First-principles data

| compound | space group | case | method | remark | result |
|---|---|---|---|---|---|
| tetragonal SiGe | I-4m2 | Vac_Ge^{×} defect (next to 2 Ge and 2 Si), -0.8% biaxial strain in the (001) plane, 30-atom supercell | GGA-PBEsol | - | average outward displacement of the defect's nearest neighbors -0.450 Å; largest displacement magnitude among host-lattice atoms 0.516 Å |
| trigonal In2CO | P3m1 | Vac_C^{×} defect, 36-atom supercell | GGA-PBE | - | average outward displacement of the defect's nearest neighbors 0.059 Å; largest displacement magnitude among host-lattice atoms 0.272 Å |
| monoclinic HfTa2Nb2C5 | Cm | Vac_Nb^{×} defect (site 2 of 2), 30-atom supercell | r²SCAN | - | average outward displacement of the defect's nearest neighbors 0.039 Å; largest displacement magnitude among host-lattice atoms 0.106 Å |
| rhombohedral HfZr4Se10 | R-3m | Vac_Se^{×} defect (site 2 of 5), 45-atom supercell | GGA-PBEsol | - | average outward displacement of the defect's nearest neighbors 0.015 Å; largest displacement magnitude among host-lattice atoms 0.435 Å |
| rutile TiO2 | P42/mnm | Vac_Ti^{×} defect, 24-atom supercell | GGA-PBEsol | - | average outward displacement of the defect's nearest neighbors 0.163 Å; largest displacement magnitude among host-lattice atoms 0.450 Å |
| Cd5HgSe5Te | P3m1 | neutral Cd vacancy (site 1 of 5), 36-atom cell | GGA-PBEsol | - | average outward displacement of the defect's nearest neighbors -0.418 Å; largest displacement magnitude among host-lattice atoms 0.435 Å |
| rhombohedral Ga3AlO6 | R3 | Vac_Ga^{×} defect (site 2 of 3), 40-atom supercell | GGA-PBEsol | - | average outward displacement of the defect's nearest neighbors 0.142 Å; largest displacement magnitude among host-lattice atoms 0.286 Å |
| RuCu2Al6 | P-3m1 | neutral Al-on-Cu antisite, 36-atom cell | GGA-PBEsol | - | average outward displacement of the defect's nearest neighbors 0.136 Å; largest displacement magnitude among host-lattice atoms 0.230 Å |
| rhombohedral TlBiSeTe | R3m | Vac_Bi^{×} defect, 28-atom supercell | DFT-LDA | - | average outward displacement of the defect's nearest neighbors 0.091 Å; largest displacement magnitude among host-lattice atoms 0.200 Å |
| H2CoO2 | C2/m | neutral H vacancy, 30-atom cell | rVV10 | - | average outward displacement of the defect's nearest neighbors 0.107 Å |
| monoclinic In4AlAs5 | Cm | Vac_As^{×} defect (site 3 of 5), 30-atom supercell | r²SCAN | - | average outward displacement of the defect's nearest neighbors -0.339 Å; largest displacement magnitude among host-lattice atoms 0.504 Å |
| AgTa2Sb3 | P-4m2 | neutral Sb vacancy (5-fold site), 24-atom cell | GGA-PBEsol | - | average outward displacement of the defect's nearest neighbors 0.052 Å; largest displacement magnitude among host-lattice atoms 0.089 Å |
| trigonal W2MoCrN4 | P-3m1 | Vac_Mo^{×} defect, 32-atom supercell | GGA-PBEsol | doubtful | average outward displacement of the defect's nearest neighbors 0.005 Å; largest displacement magnitude among host-lattice atoms 0.090 Å |
| rhombohedral Ti2Pt2GeSi | R3m | Vac_Si^{×} defect, 24-atom supercell | GGA-PBEsol | - | average outward displacement of the defect's nearest neighbors 0.067 Å; largest displacement magnitude among host-lattice atoms 0.075 Å |
| tetragonal Pb2SSe | P4/mmm | Se_Pb^{×} defect (next to 4 S and 2 Se), 32-atom supercell | GGA-PBEsol | - | average outward displacement of the defect's nearest neighbors 0.024 Å; largest displacement magnitude among host-lattice atoms 0.320 Å |
| trigonal Al2PAs | P3m1 | Vac_As^{×} defect, +1.2% biaxial strain in the (0001) plane, 36-atom supercell | GGA-PBE | - | average outward displacement of the defect's nearest neighbors -0.191 Å; largest displacement magnitude among host-lattice atoms 0.291 Å |
| trigonal Mo2SSe3 | P-3m1 | Vac_S^{×} defect, 36-atom supercell | PBE+D3(BJ) | - | average outward displacement of the defect's nearest neighbors 0.018 Å; largest displacement magnitude among host-lattice atoms 0.117 Å |
| tetragonal WCu | P4/mmm | Cu_W^{×} defect, -3% biaxial strain in the (001) plane, 32-atom supercell | GGA-PBEsol | - | average outward displacement of the defect's nearest neighbors -0.013 Å; largest displacement magnitude among host-lattice atoms 0.018 Å |
| tetragonal Co3NiSi8 | I4/mmm | Ni_Co^{×} defect (site 1 of 2), 24-atom supercell | GGA-PBE | - | average outward displacement of the defect's nearest neighbors 0.024 Å; largest displacement magnitude among host-lattice atoms 0.026 Å |
| orthorhombic Ni3AgCu2Sn2 | Cmmm | Sn_Cu^{×} defect (next to 8 Ni and 4 Sn), 32-atom supercell | GGA-PBE | - | average outward displacement of the defect's nearest neighbors 0.044 Å; largest displacement magnitude among host-lattice atoms 0.219 Å |
| monoclinic GeSi2N4 | Pm | Vac_N^{×} defect (site 2 of 8), 28-atom supercell | DFT-LDA | - | average outward displacement of the defect's nearest neighbors -0.105 Å; largest displacement magnitude among host-lattice atoms 0.290 Å |
| rhombohedral Ti2CN | R-3m | N_C^{×} defect, 28-atom supercell | GGA-PBE | - | average outward displacement of the defect's nearest neighbors 0.009 Å; largest displacement magnitude among host-lattice atoms 0.013 Å |
| trigonal W3MoS5Se3 | P3m1 | Se_W^{×} defect (site 2 of 3), 36-atom supercell | PBE+D3(BJ) | - | average outward displacement of the defect's nearest neighbors 0.122 Å; largest displacement magnitude among host-lattice atoms 0.201 Å |
| orthorhombic GeSi3O8 | Cmmm | Ge_Si^{×} defect (site 2 of 2), 24-atom supercell | GGA-PBE | - | average outward displacement of the defect's nearest neighbors 0.066 Å; largest displacement magnitude among host-lattice atoms 0.084 Å |
| Hf3ZrC4 | Cmmm | neutral C vacancy (next to 4 Hf and 2 Zr), 32-atom cell | GGA-PBEsol | - | average outward displacement of the defect's nearest neighbors 0.074 Å; largest displacement magnitude among host-lattice atoms 0.096 Å |
| HgZn5S5Te | P3m1 | neutral S vacancy (site 5 of 5), 36-atom cell | GGA-PBE | - | average outward displacement of the defect's nearest neighbors -0.324 Å; largest displacement magnitude among host-lattice atoms 2.197 Å |
| SnSi4Ge5 | I-4 | neutral Ge vacancy (next to 4 Si), 40-atom cell | GGA-PBEsol | - | average outward displacement of the defect's nearest neighbors -0.474 Å; largest displacement magnitude among host-lattice atoms 0.496 Å |
| rhombohedral InAl3O6 | R3 | Vac_Al^{×} defect (site 2 of 3), 40-atom supercell | r²SCAN | - | average outward displacement of the defect's nearest neighbors 0.205 Å; largest displacement magnitude among host-lattice atoms 0.307 Å |
| orthorhombic Sc7AlN8 | Cmmm | Vac_Sc^{×} defect (site 1 of 3), 32-atom supercell | DFT-LDA | - | average outward displacement of the defect's nearest neighbors 0.100 Å; largest displacement magnitude among host-lattice atoms 0.145 Å |
| orthorhombic Ga2Al2SbAs3 | Amm2 | As_Sb^{×} defect, 48-atom supercell | GGA-PBEsol | - | average outward displacement of the defect's nearest neighbors -0.139 Å; largest displacement magnitude among host-lattice atoms 0.153 Å |
| orthorhombic Li2SiO3 | Cmc21 | Vac_O^{×} defect (2-fold site), 36-atom supercell | r²SCAN | - | average outward displacement of the defect's nearest neighbors -0.197 Å; largest displacement magnitude among host-lattice atoms 0.271 Å |
| trigonal GaAlAs2 | P3m1 | As_Ga^{×} defect (site 1 of 3), 48-atom supercell | GGA-PBEsol | - | average outward displacement of the defect's nearest neighbors 0.103 Å; largest displacement magnitude among host-lattice atoms 0.118 Å |